- NbRu5Al4 (P4/mmm): DFT (PBEsol) lowest zone-center optical phonon frequency (negative if imaginary) 75.58 cm⁻¹
- tetragonal ReIr8 (I4/mmm): DFT (PBEsol) lowest zone-center optical phonon frequency (negative if imaginary) 115.6 cm⁻¹